Computed values

intact Si–Si bond close to the Si4O5N2/Si(001) interface, 0.1 Å into the amorphous Si4O5N2 from interface 2, total charge 0, reaction: among the atoms of Si-Si + H2O, a step that breaks Si-Si and O-H and forms Si-H, Si-O and Si-H | r²SCAN (remark: one path at one site in one model; a more direct path may be much lower; not checked against measurements) | energy of the transition state relative to the neutral site alone and H2O in the gas 2.15 eV